PBEsol ΔSCF on r2SCAN+rVV10 geometries run on amorphous Si2N2O with 1.7 NH2, 3.4 OH and 3.4 NH per nm², O atom (in C5HF6O2, which has no bond to the surface; bonded to C; accepting an H bond from O; one of 2 alike) of reacted hexafluoroacetylacetone (enol) (split into C5HF6O2 (with no bond to the surface) and H (on N)), coverage 0.85 per nm² (remark: its lab check passed, but had no case like this; one small patch, and a learned potential made the glass; the surface is metastable, as it has a lower form; other products may be lower) finished: O 1s binding energy (referenced to the vacuum level of the adsorbate-free surface, calibrated to one measured line) = 535.97 eV, XPS chemical shift of O 1s from the substrate component = -0.37 eV
HSE06 ΔSCF on r2SCAN+rVV10 geometries run on α-cristobalite SiO₂(101) slab with single (Q3) silanols at a coverage of 4.9 nm⁻², O atom (in C6H20Hf2N3O3; bonded to 2 Hf) of the adsorbed product of the step Hf-O-H* + Hf(NMe2)4 → Hf-O-Hf(NMe2)3* + HNMe2 (earlier: HfCl4 binds at O-H and loses Cl as HCl, then H2O replaces the grafted group's Cl with OH, releasing HCl (three times)), adsorbed at a surface density of 0.61 × 10¹⁴ per cm² (remark: its lab check passed, but had no case like this; the product may have lower forms) finished: O 1s binding energy (referenced to the vacuum level of the adsorbate-free surface, calibrated to one measured line) = 535.51 eV, XPS chemical shift of O 1s from the substrate component = -2.44 eV